DFT results

According to PET-OMat-S (machine-learned potential), the (10-10) facet of PtNi [R-3m, no. 166] (6.3 Å film) has a surface energy γ of 2.10 J/m^2.
According to HSE06@PBE, a 2D form of ordered InTe0.5Se0.5 [R3m, no. 160] (1 layer) (remark: doubtful) has a conduction band minimum below the vacuum level of 3.93 eV.
At the DFT (PBEsol) level, the (0001) facet of α-quartz germania (9.4 Å film) shows a conduction band minimum below the vacuum level of 4.90 eV.
At the DFT (PBE) level, BN [F-43m] shows a theoretical band-gap energy of 4.53 eV. Experimentally, BN (F-43m) has a band gap of 6.36 eV (cubic, indirect).